underdense amorphous InGaZnO4 of density 5.53 g/cm³, 96 O atoms, quenched sample no. 4, free of defects
functional: DFT-r2SCAN
remark: not checked against measurements; a learned potential made the glass
standard deviation over atoms of the initial-state O 1s shift: 0.39 eV
lowest initial-state O 1s binding-energy shift (relative to their mean): -0.84 eV
highest initial-state O 1s binding-energy shift (relative to their mean): 0.95 eV